We ran r2SCAN+rVV10 on Cs2Te [Fm-3m, No. 225] and found that its D_calc is 3.76 g/cm^3, its energy relative to competing phases is 20 meV atom⁻¹ and its crystal binding energy relative to isolated atoms is 2.59 eV/atom. Experiment gives Cs2Te (Pnma) a density of 4.3 g/cm³ (pycnometric).
We ran DFT-r2SCAN on Er2RhPtH [P4/mmm, No. 123] (remark: 4f moments left out) and found that its net magnetization is 0.00 Bohr magnetons per atom.
We ran DFT-PBE on Cs4EuBeTe4 [I222] and found that its highest magnetic moment on any atom is 6.85 μB, its Js is 0.17 T and its energy advantage of parallel spin alignment over the best alternative arrangement is 0.0 meV per magnetic atom.
When LuFe4Ge2 [Pnnm] is calculated with DFT-r2SCAN, the D_calc is 8.82 g/cm^3, the energy relative to competing phases is 28 meV atom⁻¹, the crystal binding energy relative to isolated atoms is 4.67 eV/atom and the D(EF) is 0.45 per eV per atom.